Task: estimate the r2SCAN+rVV10 result for a surface Mo atom (bonded to 10 Mo, and to Si of the adsorbate; level with the adsorbate-free surface's top heavy atom) beside intact adsorbed SiCl2 on bare Mo(110) (coverage 0.89 per nm²) (remark: at best metastable, as a reacted form is lower).
Answer: d_min(Mo–Mo) 2.68 Å, maximum bond distance r_max(Mo–Mo) 3.23 Å and Mo–Si(ads) bond length 2.40 Å